Relaxed structures from a DFT study of As on Al's site at the As core of the 90° Shockley partial in AlAs (F-43m)

They can include metastable forms and reference structures, such as a clean host or a free molecule. Learned potentials proposed many of the starting structures, and made any amorphous part.

The host after the guest has left (288 Al and 288 As atoms), relaxed in r2SCAN:
576
Lattice="19.6482 -19.728 0.0167 22.0094 19.728 -0.0284 0 0 16.0645" pbc="T T T"
As 20.431 -16.859 0.041
Al 22.732 -16.036 0.03
As 22.624 -13.577 0.013
As 15.69 -13.54 0.036
Al 18.015 -12.726 0.026
As 10.991 -10.256 0.038
As 17.979 -10.263 0.013
Al 13.328 -9.417 0.012
Al 8.609 -6.125 0.03
As 8.515 -3.67 0.031
Al 3.805 -2.868 0.033
Al 1.093 0.413 0.046
Al 7.931 0.396 0.046
Al 37.814 3.726 0.03
As 16.758 6.203 -0.01
Al 25.975 6.984 -0.008
Al 33.002 6.985 0.032
As 26.003 9.448 0.002
As 19.062 9.465 0.002
Al 14.449 10.222 0.009
Al 21.363 10.289 -0.003
Al 28.332 10.273 0.022
As 21.313 12.749 0.009
As 28.298 12.739 0.01
Al 16.682 13.543 0.031
Al 23.623 13.567 0.006
As 23.5 16.026 0.007
Al 18.832 16.862 0.036
As 36.205 -3.717 0.082
As 3.43 -0.422 0.091
As 38.131 -0.408 0.057
Al 35.784 0.436 0.107
As 35.486 2.89 0.065
Al 30.685 3.594 0.102
As 30.673 6.088 0.058
As 14.41 12.672 0.051
Al 31.683 -3.079 0.195
Al 13.984 0.614 0.237
As 31.265 -0.652 0.617
Al 11.658 0.601 1.354
As 28.933 -0.655 1.608
As 26.142 -3.773 1.938
As 12.259 -3.574 1.861
Al 28.454 -3.079 1.897
Al 24.402 0.43 1.885
As 10.977 2.927 1.915
Al 27.088 3.67 1.95
Al 8.717 6.993 1.947
As 19.177 -13.555 2.033
As 26.066 -13.538 1.988
Al 14.523 -12.71 2.049
Al 21.488 -12.743 2.021
As 21.445 -10.284 2.008
As 28.336 -10.294 1.977
As 14.495 -10.239 2.029
Al 23.75 -9.469 1.998
Al 30.654 -9.546 1.992
Al 16.83 -9.424 2.024
As 30.639 -7.112 1.987
As 16.863 -6.959 2.018
As 23.767 -7.013 1.984
As 9.84 -6.902 2.037
Al 26.075 -6.234 1.968
Al 12.192 -6.056 1.96
Al 19.2 -6.149 2.003
As 5.023 -3.674 2.048
As 19.338 -3.687 1.999
Al 21.677 -2.854 1.974
Al 14.704 -2.813 1.977
As 22.05 -0.405 1.956
Al 17.554 0.413 2.011
Al 39.321 0.442 2.027
As 4.227 2.863 2.018
As 17.777 2.874 1.987
As 24.717 2.879 1.954
Al 6.492 3.743 1.97
Al 20.078 3.713 1.982
Al 13.242 3.791 1.958
As 27.159 6.14 1.99
As 13.301 6.226 1.989
As 20.181 6.173 1.992
As 34.202 6.171 2.039
Al 15.605 6.993 1.996
Al 22.491 7.004 1.991
As 15.607 9.44 2.013
As 29.522 9.44 2.031
As 22.52 9.466 2.005
Al 17.899 10.269 2.008
Al 24.839 10.289 2.009
As 17.851 12.727 2.023
As 24.804 12.753 2.016
Al 20.144 13.56 2.018
Al 27.127 13.591 2.02
As 20.018 16.019 2.022
Al 22.311 16.851 2.014
As 21.986 19.306 2.017
As 16.982 -16.831 2.063
Al 19.296 -16.013 2.051
Al 9.832 -9.393 2.051
Al 32.917 -6.277 2.084
Al 35.074 -2.887 2.103
Al 7.351 -2.795 2.073
As 15.279 -0.42 2.051
Al 4.639 0.417 2.074
As 31.966 2.807 2.141
Al 34.303 3.705 2.083
Al 29.506 6.952 2.056
As 32.851 -3.825 2.182
As 34.688 -0.426 2.164
As 7.019 -0.348 2.187
Al 32.328 0.385 2.523
As 11.797 -0.388 3.673
Al 27.956 0.402 3.729
As 25.583 -0.423 3.85
As 29.497 -3.924 3.936
Al 11.2 -2.758 3.93
As 28.306 2.832 3.946
Al 9.871 3.772 3.946
As 9.862 6.218 3.949
Al 22.747 -16.029 4.047
As 22.633 -13.572 4.029
Al 24.932 -12.752 4.012
Al 18.029 -12.72 4.043
As 17.992 -10.26 4.028
As 24.886 -10.298 4.003
Al 27.19 -9.508 3.988
Al 13.325 -9.384 4.031
Al 20.312 -9.445 4.017
As 27.184 -7.065 3.981
As 20.35 -6.983 4.005
As 13.34 -6.897 4.002
Al 29.499 -6.349 3.989
Al 22.666 -6.156 3.992
Al 15.701 -6.112 4.025
Al 8.681 -6.004 4.048
As 22.808 -3.692 3.974
As 15.807 -3.647 4.027
Al 3.783 -2.876 4.049
Al 25.132 -2.87 3.951
Al 18.19 -2.844 4.003
As 3.439 -0.424 4.04
As 38.255 -0.407 4.05
Al 1.12 0.421 4.037
Al 14.097 0.392 4.025
Al 20.936 0.429 3.989
Al 35.948 0.461 4.049
As 14.333 2.863 3.95
As 21.224 2.884 3.983
As 7.568 3.005 4.004
Al 16.628 3.692 3.986
Al 23.554 3.715 3.964
As 16.725 6.152 4.001
As 23.657 6.179 3.991
Al 12.16 7.005 3.993
Al 19.025 6.983 3.998
Al 25.989 6.996 3.994
Al 33.013 6.987 4.048
As 12.153 9.442 3.999
As 19.047 9.442 4.011
As 26.026 9.47 4.011
Al 14.459 10.224 4.024
Al 21.35 10.276 4.014
Al 28.357 10.318 4.027
As 21.304 12.736 4.024
As 28.357 12.805 4.023
Al 16.708 13.53 4.036
Al 23.613 13.559 4.023
As 23.485 16.017 4.025
Al 18.88 16.858 4.038
As 20.444 -16.852 4.059
As 15.707 -13.533 4.054
As 10.998 -10.255 4.056
As 36.263 -3.738 4.065
As 8.709 -3.489 4.052
As 18.594 -0.402 4.056
As 35.517 2.9 4.083
Al 30.725 3.586 4.119
Al 37.838 3.737 4.051
As 30.688 6.083 4.072
As 14.433 12.667 4.057
Al 31.722 -3.072 4.224
Al 8.04 0.604 4.28
As 31.373 -0.646 4.734
Al 10.367 0.594 5.384
As 29.006 -0.601 5.669
Al 28.503 -3.02 5.932
Al 24.445 0.43 5.887
As 10.986 2.927 5.932
Al 27.079 3.682 5.946
As 26.066 -13.533 6.035
Al 21.492 -12.74 6.04
As 21.452 -10.279 6.026
As 28.34 -10.285 5.998
As 14.498 -10.239 6.035
Al 23.758 -9.456 6.008
Al 30.648 -9.511 6.02
Al 16.833 -9.429 6.034
As 30.643 -7.07 6.019
As 16.873 -6.968 6.018
As 23.783 -6.998 6
Al 19.207 -6.152 6.01
Al 26.093 -6.208 5.988
Al 12.188 -6.053 6.03
As 4.996 -3.704 6.05
As 19.351 -3.693 5.995
As 26.187 -3.748 5.968
As 12.248 -3.566 6.025
Al 21.69 -2.856 5.978
Al 7.312 -2.811 6.046
As 34.911 -0.457 6.035
As 22.103 -0.412 5.959
Al 17.387 0.425 6.046
As 4.217 2.87 6.047
As 17.754 2.873 5.997
As 24.719 2.881 5.96
Al 6.492 3.745 6.038
Al 13.273 3.719 5.968
Al 20.069 3.704 5.986
As 27.155 6.15 5.996
As 13.296 6.171 5.985
As 20.175 6.167 6.004
Al 8.719 6.995 5.968
Al 15.594 6.977 6.009
Al 22.488 6.994 5.999
Al 29.498 6.971 6.048
As 15.605 9.427 6.029
As 22.514 9.457 6.019
As 29.518 9.454 6.037
Al 17.901 10.253 6.022
Al 24.835 10.275 6.02
As 17.861 12.707 6.034
As 24.792 12.738 6.029
Al 20.15 13.556 6.038
Al 27.114 13.569 6.026
As 20.03 16.016 6.047
Al 22.323 16.853 6.042
As 22.049 19.316 6.045
As 16.983 -16.837 6.093
Al 19.299 -16.016 6.074
As 19.18 -13.556 6.054
Al 14.527 -12.708 6.059
Al 9.831 -9.393 6.059
As 9.838 -6.903 6.053
Al 32.946 -6.301 6.094
Al 35.142 -2.928 6.077
Al 14.664 -2.789 6.052
As 6.742 -0.412 6.116
Al 4.465 0.408 6.091
Al 39.373 0.44 6.054
Al 34.313 3.71 6.098
As 34.211 6.174 6.057
As 32.921 -3.863 6.172
As 15.003 -0.345 6.17
As 31.987 2.809 6.176
Al 32.674 0.432 6.499
As 10.216 -0.41 7.685
Al 27.96 0.423 7.804
Al 10.832 -2.787 7.941
As 25.579 -0.419 7.875
Al 20.934 0.427 7.95
Al 9.888 3.756 7.946
As 22.637 -13.564 8.049
Al 24.927 -12.707 8.029
As 17.981 -10.264 8.046
As 24.898 -10.255 8.019
Al 27.209 -9.465 8.003
Al 13.327 -9.419 8.046
Al 20.305 -9.447 8.033
As 20.342 -6.983 8.023
As 27.227 -7.007 8
As 13.367 -6.947 8.014
Al 22.66 -6.159 8.007
Al 29.536 -6.225 8.015
Al 15.718 -6.142 8.027
As 29.607 -3.753 7.991
As 15.855 -3.686 8.014
As 22.799 -3.693 7.989
Al 18.215 -2.862 8.004
Al 25.123 -2.864 7.965
As 18.608 -0.421 7.988
Al 35.978 0.404 8.029
As 7.632 2.871 8.018
As 21.215 2.881 7.989
As 28.264 2.859 7.953
As 14.414 3.01 8
Al 23.548 3.708 7.973
Al 16.695 3.763 8.009
As 9.858 6.2 7.97
As 16.757 6.207 8.02
As 23.647 6.168 8.005
Al 12.164 6.971 7.992
Al 19.051 7.014 8.017
Al 25.979 6.976 8.01
As 12.156 9.411 7.996
As 26.003 9.443 8.029
As 19.059 9.468 8.036
Al 14.456 10.21 8.044
Al 21.362 10.288 8.032
Al 28.329 10.273 8.046
As 21.31 12.747 8.05
As 28.295 12.739 8.04
Al 16.712 13.491 8.048
Al 23.622 13.565 8.044
As 20.44 -16.854 8.088
Al 22.739 -16.027 8.07
As 15.687 -13.549 8.073
Al 18.015 -12.728 8.062
As 10.992 -10.259 8.071
Al 8.605 -6.124 8.063
As 36.267 -3.789 8.074
As 8.511 -3.669 8.065
Al 3.803 -2.87 8.075
As 3.439 -0.422 8.145
As 38.279 -0.428 8.067
Al 1.108 0.416 8.12
Al 7.925 0.397 8.083
As 35.488 2.841 8.106
Al 30.656 3.636 8.106
Al 37.812 3.718 8.076
As 30.663 6.117 8.066
Al 32.998 6.981 8.059
As 14.427 12.655 8.091
As 23.497 16.024 8.055
Al 18.877 16.834 8.064
Al 31.923 -3.032 8.234
Al 13.983 0.613 8.266
As 32.489 -0.63 8.77
Al 11.657 0.6 9.384
As 12.259 -3.575 9.891
As 34.74 -0.609 9.904
As 28.824 -0.482 9.866
Al 24.369 0.429 9.89
As 10.978 2.925 9.945
As 26.067 -13.536 10.02
As 21.448 -10.281 10.039
As 28.334 -10.292 10.007
Al 23.755 -9.457 10.029
Al 30.649 -9.545 10.013
As 30.636 -7.111 10.007
As 16.853 -6.976 10.048
As 23.781 -6.998 10.015
Al 19.189 -6.158 10.029
Al 26.089 -6.196 10.002
Al 12.19 -6.058 9.991
As 19.326 -3.695 10.022
As 26.183 -3.731 9.979
Al 21.664 -2.859 9.99
Al 28.487 -2.945 9.98
Al 14.704 -2.814 10.005
As 22.023 -0.409 9.967
Al 17.56 0.412 10.028
As 17.781 2.874 10.014
As 24.704 2.876 9.979
Al 6.495 3.745 10.003
Al 20.084 3.71 10.008
Al 27.068 3.676 9.986
Al 13.244 3.787 9.987
As 27.149 6.144 10.02
As 13.304 6.221 10.016
As 20.183 6.172 10.023
Al 8.717 6.995 9.976
Al 15.607 6.989 10.031
Al 22.495 6.998 10.02
As 22.52 9.462 10.039
Al 24.84 10.282 10.041
As 16.974 -16.844 10.109
Al 19.291 -16.018 10.092
As 19.173 -13.56 10.068
Al 14.48 -12.757 10.078
Al 21.486 -12.741 10.054
As 14.474 -10.275 10.06
Al 9.829 -9.396 10.081
Al 16.812 -9.445 10.054
As 9.839 -6.904 10.068
Al 32.923 -6.328 10.137
As 5.022 -3.678 10.088
Al 35.133 -3.043 10.098
Al 7.35 -2.797 10.109
As 15.284 -0.421 10.075
Al 4.64 0.416 10.123
Al 39.277 0.428 10.114
As 4.231 2.863 10.055
Al 34.197 3.588 10.097
As 34.151 6.085 10.063
Al 29.492 6.962 10.075
As 15.609 9.435 10.053
As 29.517 9.447 10.058
Al 17.9 10.266 10.05
As 17.847 12.722 10.076
As 24.803 12.748 10.053
Al 20.14 13.555 10.063
Al 27.126 13.585 10.055
As 20.008 16.014 10.085
Al 22.302 16.849 10.065
As 21.957 19.304 10.084
As 7.019 -0.35 10.226
As 31.76 2.786 10.171
As 32.879 -3.895 10.271
Al 31.037 0.422 10.418
As 11.806 -0.389 11.703
Al 27.659 0.402 11.813
As 25.366 -0.43 11.938
Al 24.927 -12.758 12.043
As 24.877 -10.306 12.033
Al 20.295 -9.462 12.045
Al 27.181 -9.52 12.017
As 27.168 -7.079 12.01
As 20.33 -7 12.033
As 13.335 -6.908 12.031
Al 29.483 -6.379 12.01
Al 22.644 -6.172 12.017
As 29.467 -3.96 11.963
As 22.763 -3.711 11.999
Al 25.074 -2.889 11.974
Al 11.204 -2.759 11.962
Al 18.182 -2.849 12.029
Al 20.917 0.426 12.012
As 28.205 2.82 12.02
As 14.336 2.862 11.982
As 21.221 2.879 12.014
As 7.572 3.001 12.035
Al 16.634 3.688 12.017
Al 23.551 3.711 11.999
Al 9.873 3.768 11.976
As 16.728 6.148 12.035
As 9.862 6.213 11.977
As 23.657 6.174 12.024
Al 12.161 6.994 12.018
Al 19.028 6.982 12.034
Al 25.989 6.994 12.032
As 12.152 9.427 12.016
As 26.026 9.466 12.046
As 20.444 -16.856 12.095
Al 22.746 -16.032 12.08
As 15.669 -13.571 12.084
As 22.628 -13.576 12.06
Al 18 -12.745 12.072
As 10.99 -10.274 12.083
As 17.973 -10.282 12.058
Al 13.315 -9.398 12.06
Al 15.694 -6.12 12.054
Al 8.682 -6.007 12.08
As 15.8 -3.653 12.055
As 8.713 -3.492 12.084
Al 3.779 -2.878 12.087
As 3.422 -0.427 12.083
As 18.58 -0.407 12.081
As 38.016 -0.421 12.065
Al 1.095 0.415 12.093
Al 14.106 0.39 12.054
Al 35.602 0.397 12.12
As 35.433 2.851 12.102
Al 37.783 3.694 12.074
As 30.647 6.109 12.111
Al 32.991 6.964 12.073
As 19.046 9.443 12.055
Al 14.456 10.208 12.068
Al 21.35 10.273 12.05
Al 28.358 10.312 12.064
As 14.424 12.647 12.121
As 21.3 12.735 12.068
As 28.36 12.8 12.056
Al 16.69 13.521 12.094
Al 23.61 13.556 12.06
As 23.479 16.015 12.069
Al 18.83 16.858 12.086
As 36.22 -3.744 12.162
Al 31.666 -3.071 12.247
Al 30.602 3.63 12.157
Al 8.049 0.601 12.312
As 31.096 -0.651 12.685
Al 10.375 0.594 13.414
As 28.799 -0.692 13.666
Al 28.408 -3.113 13.948
As 28.331 -10.306 14.025
Al 30.646 -9.55 14.04
Al 23.738 -9.48 14.038
As 30.628 -7.121 14.031
As 16.862 -6.978 14.049
As 23.748 -7.025 14.028
Al 26.056 -6.251 14.016
Al 19.195 -6.162 14.041
As 26.102 -3.797 13.988
As 19.329 -3.703 14.028
Al 21.662 -2.868 14.013
As 22.022 -0.42 14.014
Al 24.327 0.443 13.967
As 10.989 2.927 13.964
As 17.755 2.869 14.032
As 24.691 2.886 14.017
Al 13.276 3.719 14
Al 20.07 3.698 14.022
Al 27.051 3.692 14.022
As 13.296 6.171 14.017
As 20.177 6.162 14.038
As 27.145 6.156 14.049
Al 8.716 6.98 13.996
Al 15.596 6.971 14.045
Al 22.49 6.991 14.034
As 16.957 -16.848 14.108
Al 19.28 -16.029 14.096
As 19.163 -13.569 14.081
As 26.061 -13.542 14.064
Al 21.477 -12.755 14.068
Al 14.509 -12.722 14.09
As 14.487 -10.251 14.065
As 21.432 -10.295 14.055
Al 9.831 -9.399 14.089
Al 16.823 -9.44 14.064
As 9.84 -6.908 14.083
Al 32.903 -6.287 14.131
Al 12.188 -6.056 14.06
As 5.002 -3.707 14.08
As 12.25 -3.569 14.057
Al 7.318 -2.812 14.076
Al 14.666 -2.79 14.085
As 6.748 -0.415 14.145
Al 4.473 0.405 14.117
Al 17.389 0.421 14.083
Al 39.22 0.418 14.078
As 4.219 2.866 14.076
Al 6.493 3.739 14.068
Al 34.263 3.691 14.129
As 34.188 6.158 14.085
Al 29.489 6.968 14.11
As 15.605 9.421 14.071
As 22.517 9.453 14.052
As 29.516 9.451 14.081
Al 17.896 10.263 14.065
Al 24.837 10.273 14.054
As 17.846 12.723 14.094
As 24.796 12.735 14.061
Al 20.136 13.566 14.075
Al 27.117 13.566 14.059
As 20 16.031 14.09
Al 22.297 16.859 14.075
As 21.945 19.315 14.066
As 32.822 -3.835 14.229
Al 35.037 -2.9 14.158
As 34.578 -0.445 14.218
As 15.004 -0.346 14.204
As 31.916 2.834 14.176
Al 32.224 0.413 14.529
As 10.222 -0.409 15.716
Al 27.88 0.387 15.766
As 25.517 -0.43 15.909
As 24.872 -10.288 16.049
Al 27.182 -9.521 16.033
As 27.17 -7.081 16.026
As 13.367 -6.945 16.047
Al 29.484 -6.375 16.034
Al 22.648 -6.17 16.04
As 29.472 -3.957 15.973
As 22.771 -3.704 16.025
Al 18.213 -2.864 16.046
Al 25.088 -2.881 15.993
Al 10.836 -2.786 15.973
As 18.594 -0.423 16.038
Al 20.913 0.427 16.018
As 28.277 2.816 15.999
As 7.633 2.87 16.05
As 21.208 2.88 16.034
As 14.413 3.012 16.035
Al 23.536 3.715 16.026
Al 9.889 3.756 15.978
Al 16.695 3.76 16.044
As 9.857 6.199 16.002
As 23.643 6.173 16.046
Al 12.164 6.97 16.026
Al 19.051 7.011 16.049
As 12.153 9.41 16.032
Al 24.914 -12.731 16.059
Al 20.3 -9.451 16.065
As 20.331 -6.988 16.055
Al 15.718 -6.141 16.061
As 15.853 -3.686 16.05
